PBEsol on r2SCAN+rVV10 geometries gives Ruddlesden-Popper Sr4Ti3O10 with 4 Ba for Sr in 2 formula units (lowest arrangement found, stress-free, space group Fmm2, the ideal Ruddlesden-Popper cell's axes a ≤ b) (remark: not checked against measurements) a mean Sr Born charge Z* parallel to a of 2.36 e, an average Born effective charge of Sr along the b axis of 2.36 e, an average Born effective charge of Sr along the c axis of 3.15 e, a mean Ba Born charge Z* parallel to a of 2.82 e, an average Born effective charge of Ba along the b axis of 2.82 e and an average Born effective charge of Ba along the c axis of 2.39 e.
PBEsol on r2SCAN+rVV10 geometries predicts that defective SrZrO3 (perovskite, 8 f.u. cell, 1 Sr vacancy + 1 O vacancy) (most stable configuration found, stress-free, Pm symmetry, pseudocubic setting (a ≤ b ≤ c)) (remark: not checked against measurements) has a mean Sr Born charge Z* parallel to a of 2.46 e, an average Born effective charge of Sr along the b axis of 2.45 e, an average Born effective charge of Sr along the c axis of 2.47 e, a mean Zr Born charge Z* parallel to a of 5.85 e, an average Born effective charge of Zr along the b axis of 5.97 e and an average Born effective charge of Zr along the c axis of 5.39 e.
PBEsol on r2SCAN+rVV10 geometries predicts that the Ruddlesden-Popper phase Sr5Ti4O13 ((001) film clamped to the lattice of LaNiO3, space group Ccce, the ideal Ruddlesden-Popper cell's axes a ≤ b) (remark: not checked against measurements) has a mean Sr Born charge Z* parallel to a of 2.47 e, an average Born effective charge of Sr along the b axis of 2.47 e, an average Born effective charge of Sr along the c axis of 2.66 e, a mean Ti Born charge Z* parallel to a of 7.35 e, an average Born effective charge of Ti along the b axis of 7.35 e and an average Born effective charge of Ti along the c axis of 6.07 e.
PBEsol on r2SCAN+rVV10 geometries predicts that Ca-substituted perovskite SrTiO3 (4 Ca on Sr sites per 8 formula units) (single SQS, (111) film under -2% biaxial strain, space group P1, pseudocubic axes a ≤ b ≤ c) (remark: not checked against measurements) has a mean Sr Born charge Z* parallel to a of 2.53 e, an average Born effective charge of Sr along the b axis of 2.52 e, an average Born effective charge of Sr along the c axis of 2.50 e, a mean Ca Born charge Z* parallel to a of 2.42 e, an average Born effective charge of Ca along the b axis of 2.48 e and an average Born effective charge of Ca along the c axis of 2.63 e.